Computed values

RhOF [Pna21] | DFT-r2SCAN | incompressibility: 178 GPa
thallium tetrafluoroborate [Pnma], (001) surface | r2SCAN+rVV10 | ionisation energy I at the semilocal level: 8.05 eV | electron affinity χ from a semilocal functional: 2.08 eV
VMoOsRh [P2/m], (001) surface | learned potential, on a structure that it relaxed and DFT didn't | H adsorption energy from a machine-learned potential (structure relaxed with the same potential): -0.82 eV | N adsorption energy from a machine-learned potential (structure relaxed with the same potential): -0.96 eV | difference in adsorption energies E_ad(H) − E_ad(N) predicted by an ML potential on its own relaxed structures: 0.15 eV
pyrochlore Sc2Si2O7 [Fd-3m] | DFT-r2SCAN | hole self-trapping energy: 0.55 eV | hole polaron level above the VBM: 1.61 eV
W2CO2 [P63/mmc], compare: mixture | DFT-PBEsol | PBEsol equilibrium volume: 11.87 Å3/atom | PBEsol formation energy: -1.305 eV/atom
Zr2Ru2PtGe2 [P-4m2] | DFT-r2SCAN | mass density: 9.84 g/cm^3 | E_compound − E_competing phases: 136 meV per atom | energy of cohesion: 6.07 eV/atom | density of states at the Fermi energy: 0.46 per eV per atom
AcAlSi [C2/m] | DFT-r2SCAN | heat of formation: -0.62 eV/atom
Th2AuSb3 [P-4m2] | DFT-PBE | mass density: 9.95 g/cm^3 | E_compound − E_competing phases: 62 meV per atom | energy of cohesion: 4.67 eV/atom | density of states at the Fermi energy: 0.48 per eV per atom
Si: the Si(001) surface with 1 B, 1 Cl and 4 H added, structure 146697 | PBEsol | energy referenced to the starting point: -4.18 eV
face-centered cubic aluminum | DFT-PBE | mass density: 2.72 g/cm^3 | E_compound − E_competing phases: 1 meV per atom | energy of cohesion: 3.43 eV/atom | density of states at the Fermi energy: 0.40 per eV per atom [experiment: density = 2.7 g/cm³ (cast), cohesive energy = 3.39 eV per atom (0 K)]
ZrIrSi [Pnma] | DFT-r2SCAN | theoretical bandgap energy: 0.00 eV [experiment: band gap = 0 eV (C37 (Co2Si type), a metal, no gap)]
MgTiW3N6 [P6322] | DFT-r2SCAN | shear modulus μ: 202 GPa | Young's modulus E: 490 GPa